Simulation summary

* rhombohedral InCuO3 (space group R3m, no. 160): DFT (PBEsol) computed E_gap 0.0 eV